According to r2SCAN, the (150) facet of orthorhombic Pb5ZrTi4O15 (PZT 20/80) (Cmm2) (ZrTi4O10 termination above Pb5O5, from the bulk band edges) has an ionization energy of 5.55 eV. At the r2SCAN level, the (110) surface of GaRuSbO6 (P42nm) (ending in O (out of 3 O) over 2 O (out of 3 O) and Ga2Ru2Sb2O6, from the bulk band edges) shows an ionization energy of 6.48 eV. At the HSE06 level, the (010) facet of triclinic C30H28CuN8O6S2 (P-1) (S termination above C, N, H (out of H2N), Cu, C, HN (out of H2N) and C, from the bulk band edges) shows an ionization energy of 7.26 eV. According to r2SCAN, the (20-1) facet of monoclinic Ag2Al2SeS3 (C2) (Ag termination above S, from the bulk band edges) has an ionization energy of 6.01 eV. At the r2SCAN level, the (310) facet of tetragonal Y2VO4(PO4) (I-4m2) (O (out of YVO2) termination above O, O, YP and O, from the bulk band edges) shows an ionization energy of 7.86 eV. According to r2SCAN, the (001) facet of triclinic Pr2SiO4(CN2) (P-1) (ON termination above Pr, from the bulk band edges) (remark: 4f levels left out) has an ionization energy of 5.54 eV. According to HSE06, the (0001) facet of hexagonal Sr4Nb2O9 (P6_3/m) (a half layer of Sr termination above 3 O, from the bulk band edges) has an ionization energy of 4.62 eV. According to r2SCAN, the (010) surface of monoclinic Dy2O3 (C2/m) (ending in Dy2O3 over Dy2O3, from the bulk band edges) (remark: 4f levels left out) has an ionization energy of 5.00 eV. At the r2SCAN+rVV10 level, the (130) facet of tetragonal Sn5TeSe4 (I4) (Sn5TeSe4 termination above Sn5TeSe4, from the bulk band edges) shows an ionization energy of 4.20 eV. According to r2SCAN, the (010) facet of triclinic Ca5Ge3O11 (P-1) (2 O (out of GeO2) termination above Ca, Ge (out of GeO2) and O, from the bulk band edges) has an ionization energy of 5.90 eV. At the HSE06 level, the (310) facet of cubic Zn3Sb4O6F6 (I-43m) (F (out of O2F2) termination above O (out of O2F2), Sb, Zn2F2, Sb, OF2 (out of O2F2) and ZnO2, from the bulk band edges) shows an ionization energy of 8.54 eV. At the HSE06 level, the (10-1) facet of monoclinic LaMo2SbO9 (C2/c) (Sb termination above a half layer of O, O, O, Mo, a half layer of O and MoO, from the bulk band edges) shows an ionization energy of 7.43 eV. At the HSE06 level, the (11-20) facet of rhombohedral ScWN3 (R3c) (a half layer of N termination above a half layer of N and N, from the bulk band edges) shows an ionization energy of 6.87 eV. According to r2SCAN, the (101) facet of orthorhombic Ba4YSbO8 (Cmmm) (O termination above Ba4YSbO6, from the bulk band edges) has an ionization energy of 3.99 eV. At the HSE06 level, the (111) facet of orthorhombic Ag2CuF4 (Cmmm) (a half layer of Ag termination above F, from the bulk band edges) shows an ionization energy of 7.36 eV. According to r2SCAN, the (0001) surface of BaHfV2O8 (P-3m1) (ending in half a plane of Ba over O, from the bulk band edges) has an ionization energy of 5.88 eV.